{"formula": "Cs2MoOCl5", "sg": "I4mm", "case": "(100) facet, film 7.2 angstroms in thickness", "xc": "PBEsol", "surface energy per unit area [J m-2]": 0.09}
{"formula": "SrB6", "sg": "Pm-3m", "case": "(110) facet, film 11.8 angstroms in thickness", "xc": "PBEsol", "surface energy per unit area [J m-2]": 3.06}
{"formula": "CaMgAuAl", "sg": "C2/m", "case": "(110) facet, film 8.1 angstroms in thickness", "xc": "HSE12s", "remark": "doubtful: it includes the strain energy of another functional's geometry", "surface energy per unit area [J m-2]": 1.06}
{"formula": "TaRhAl2", "sg": "P4/mmm", "case": "(110) facet, film 4.1 angstroms in thickness", "xc": "SOGGA", "remark": "doubtful: it includes the strain energy of another functional's geometry", "surface energy per unit area [J m-2]": 2.21}
{"formula": "Au2Al", "sg": "I41/amd", "case": "(001) facet, film 17.1 angstroms in thickness", "xc": "PBEsol", "remark": "doubtful", "surface energy per unit area [J m-2]": 0.66}
{"formula": "Zr2RuZn", "sg": "P4/mmm", "case": "(110) facet, film 6.9 angstroms in thickness", "xc": "r²SCAN+D3(BJ)-ATM", "surface energy per unit area [J m-2]": 2.00}
{"formula": "Sn3AsTe2", "sg": "C2/m", "case": "(001) surface, 13.1 Å film", "xc": "LDA", "remark": "doubtful: it includes the strain energy of another functional's geometry", "surface energy per unit area [J m-2]": 0.42}
{"formula": "Lu2Cu2In", "sg": "P4/mbm", "case": "(100) facet, film 10.9 angstroms in thickness", "xc": "PET-OMat-S (machine-learned potential)", "surface energy per unit area [J m-2]": 1.18}
{"formula": "K2NiF6", "sg": "Fm-3m", "case": "(110) facet, film 5.7 angstroms in thickness", "xc": "HISS", "remark": "doubtful: it includes the strain energy of another functional's geometry", "surface energy per unit area [J m-2]": 0.18}
{"formula": "AuInTe2", "sg": "I-42m", "case": "(001) facet, film 13.8 angstroms in thickness", "xc": "LDA", "remark": "doubtful: it includes the strain energy of another functional's geometry", "surface energy per unit area [J m-2]": 0.13}
{"formula": "Sr4Zn", "sg": "I4/m", "case": "(101) facet, film 11.2 angstroms in thickness", "xc": "r2SCAN", "surface energy per unit area [J m-2]": 0.54}
{"formula": "AgSnBi", "sg": "R-3m", "case": "(11-20) facet, film 9.0 angstroms in thickness", "xc": "SG4", "remark": "doubtful: it includes the strain energy of another functional's geometry", "surface energy per unit area [J m-2]": 0.53}
{"formula": "LiInS2", "sg": "Pna21", "case": "(100) surface, 6.9 Å film", "xc": "PET-OMat-S (machine-learned potential)", "surface energy per unit area [J m-2]": 0.45}
{"formula": "BaIr2In5", "sg": "Immm", "case": "(010) facet, film 11.8 angstroms in thickness", "xc": "HSE06", "remark": "doubtful: it includes the strain energy of another functional's geometry", "surface energy per unit area [J m-2]": 0.82}
{"formula": "TlSe-type In0.5Ga0.5Se", "sg": "I4/mcm", "case": "(100) facet, film 12.1 angstroms in thickness", "xc": "r²SCAN+D3(BJ)-ATM", "surface energy per unit area [J m-2]": 0.27}
{"formula": "ZrV2Ru3", "sg": "P4/mmm", "case": "(110) facet, film 8.4 angstroms in thickness", "xc": "rev-vdW-DF2", "remark": "doubtful: it includes the strain energy of another functional's geometry", "surface energy per unit area [J m-2]": 2.68}
{"formula": "InAlPSb", "sg": "Cc", "case": "(010) facet, film 12.7 angstroms in thickness", "xc": "HSE06", "surface energy per unit area [J m-2]": 0.61}
{"formula": "Hf8Si", "sg": "I4/mmm", "case": "(100) surface, 13.9 Å film", "xc": "r2SCAN", "surface energy per unit area [J m-2]": 2.04}
{"formula": "MnCo2", "sg": "Cmcm", "case": "(001) facet, film 7.8 angstroms in thickness", "xc": "vdW-DF2", "remark": "doubtful: it includes the strain energy of another functional's geometry", "surface energy per unit area [J m-2]": 2.03}
{"formula": "EuFeO3", "sg": "Pnma", "case": "(100) facet, film 10.7 angstroms in thickness", "xc": "HSE06", "remark": "not the ground state; doubtful: it includes the strain energy of another functional's geometry", "surface energy per unit area [J m-2]": 0.78}
{"formula": "Sc2S3", "sg": "Fddd", "case": "(010) facet, film 10.3 angstroms in thickness", "xc": "vdW-DF3-opt1", "remark": "doubtful: it includes the strain energy of another functional's geometry", "surface energy per unit area [J m-2]": 0.68}
{"formula": "La2GaAl2Ge", "sg": "P-6m2", "case": "(11-20) surface, 6.5 Å film", "xc": "r²SCAN+SOC", "remark": "doubtful: it includes the strain energy of another functional's geometry", "surface energy per unit area [J m-2]": 1.25}
{"formula": "rock-salt CrN", "sg": "Fm-3m", "case": "(001) facet, film 6.1 angstroms in thickness", "xc": "LDA (VWN)", "remark": "not the ground state; doubtful: it includes the strain energy of another functional's geometry", "surface energy per unit area [J m-2]": 1.21}
{"formula": "ordered Sr0.5Ca2.5Mg2", "sg": "P4/mmm", "case": "(110) facet, film 5.6 angstroms in thickness", "xc": "SevenNet-l3i5 (machine-learned potential)", "surface energy per unit area [J m-2]": 0.30}
{"formula": "CuHgInTe3", "sg": "Cm", "case": "(010) surface, 11.1 Å film", "xc": "PBEsol", "surface energy per unit area [J m-2]": 0.30}
{"formula": "PtNiZn3", "sg": "C2/c", "case": "(010) facet, film 13.6 angstroms in thickness", "xc": "PBEsol", "surface energy per unit area [J m-2]": 1.14}
{"formula": "NaAsS2", "sg": "C2/c", "case": "(001) facet, film 8.2 angstroms in thickness", "xc": "rev-vdW-DF2", "remark": "doubtful: it includes the strain energy of another functional's geometry", "surface energy per unit area [J m-2]": 0.27}
{"formula": "InTeS2", "sg": "R-3m", "case": "(10-10) facet, film 10.9 angstroms in thickness", "xc": "PBEsol", "surface energy per unit area [J m-2]": 0.31}
{"formula": "Ga3Al2N2As3", "sg": "R3m", "case": "(11-20) facet, film 3.7 angstroms in thickness", "xc": "HSE06", "remark": "doubtful: it includes the strain energy of another functional's geometry", "surface energy per unit area [J m-2]": 0.07}
{"formula": "Cu2SiS3", "sg": "Fdd2", "case": "(010) facet, film 16.5 angstroms in thickness", "xc": "PBEsol", "surface energy per unit area [J m-2]": 0.47}
{"formula": "Ti4Nb2CN5", "sg": "C2/m", "case": "(100) facet, film 13.6 angstroms in thickness", "xc": "r²SCAN+D3(BJ)", "remark": "doubtful: it includes the strain energy of another functional's geometry", "surface energy per unit area [J m-2]": 3.21}
{"formula": "ZnGaBi", "sg": "F-43m", "case": "(110) surface, 4.6 Å film", "xc": "r2SCAN", "surface energy per unit area [J m-2]": 0.40}